Calculated properties

* tetragonal Fe7Pt in No. 123: DFT-r2SCAN energy of formation -0.13 eV/atom
* trigonal VSn3SSe7 in No. 156: rVV10 (remark: without LO-TO splitting) top optical phonon 292 cm-1
* LaCoNb2O7Br in P4/mmm: DFT-PBEsol density of states within about 0.4 eV of the Fermi level 0.373 states/eV per atom, spin polarisation near the Fermi level -63.52 %, largest spin moment on one atom 2.421 μB
* SiCl4 in I-43m: HSE06+D3 computed band gap 7.23 eV
* tetragonal copper aluminium diselenide in No. 84: PBEsol+D3 computed band gap 2.36 eV; vs experimental value: CuAlSe2 (I-42d): band gap 2.6 eV
* Sc5Ni4Ga in P4/mmm: DFT-PBEsol (remark: doubtful) density of states within about 0.2 eV of the Fermi level 0.648 states/eV per atom
* rhombohedral In5N2As2Sb in No. 160: r2SCAN+D3(BJ) (remark: doubtful: it includes the strain energy of another functional's geometry) energy of formation 0.03 eV/atom
* rhombohedral LaMnP2 in No. 166, on the lattice of LaTiP2: PBEsol+DMFT largest lasting moment of a d shell in the paramagnet 3.207 μB, largest instantaneous moment of a d shell 3.450 μB
* rhombohedral TaNb6Co6 in No. 166, +1.5% biaxial strain in the (10-10) plane, other dimensions held: DFT-PBEsol density of states within about 0.4 eV of the Fermi level 1.120 states/eV per atom, energy relative to the unstrained cell 9.648 meV/atom, mean in-plane stress, positive in tension 7.697 GPa
* trigonal AuCuIn2Sn4 in No. 156: DFT-r2SCAN volume 24.7 Å³/atom
* Ba2LaTaO6 in C2/m, +0.5% uniaxial strain along [100]: DFT-PBEsol volume 15.9 Å³/atom
* orthorhombic CH4N2Se in No. 26, at 2 GPa: DD-r2SCANH computed smallest direct gap 5.078 eV
* rhombohedral Pt3AuSb8 in No. 148: PET-MAD-S 1.6 (machine-learned potential) energy of formation -0.40 eV/atom
* tetragonal CaTiPb2O6 in No. 99, on the lattice of BaTiPb2O6: HSEsol computed band gap 1.27 eV
* LiNaBi2Te4 in Imma, Imma order with 46% unlike pairs: DFT-r2SCAN density 6.334 g/cm³, mean distance to the nearest neighbour 3.142 Å, lattice constant a 8.891 Å, lattice constant b 8.959 Å, lattice constant c 12.62 Å
* monoclinic VReSe4 in No. 8: r2SCAN+D3(BJ) lattice constant a 13.18 Å, lattice constant b 3.241 Å, lattice constant c 5.810 Å, density 7.579 g/cm³, mean distance to the nearest neighbour 2.481 Å, β of the conventional cell 102.4 °
* cubic VPt7 in No. 225: PET-OMat-S (machine-learned potential) (remark: without LO-TO splitting) top optical phonon 189 cm-1
* rhombohedral BaAg4Sb2 in No. 166: PET-MAD-S 1.6 (machine-learned potential) volume 24.8 Å³/atom
* orthorhombic La2Y2PtCu3 in No. 25, Pmm2 order with 25% unlike pairs: DFT-r2SCAN computed band gap 0.00 eV
* orthorhombic sodium fluoroborate, +2.4% uniaxial strain along [001]: DFT (LDA) energy relative to the unstrained cell 1.695 meV/atom, uniaxial stress, positive in tension 1.787 GPa
* orthorhombic CrIr5 in No. 65, spins 120° spiral: DFT-PBEsol lattice constant a 3.792 Å, lattice constant b 11.35 Å, lattice constant c 3.802 Å, density 20.57 g/cm³, mean distance to the nearest neighbour 2.639 Å
* tetragonal Ga2Al2NAs3 in No. 115, +0.75% biaxial strain in the (001) plane: DFT-HSE06 computed band gap 1.24 eV
* orthorhombic Ta2Mo5Co in No. 47: DFT-PBEsol volume 15.3 Å³/atom
* Rh3Ni in R-3m: MACE-MPA-0 (machine-learned potential) shear modulus (Hill average) 127.2 GPa, Young's modulus (Hill average) 327.6 GPa, elastic constant C11 455.9 GPa, elastic constant C12 177.1 GPa, elastic constant C13 150.2 GPa, elastic constant C33 451.4 GPa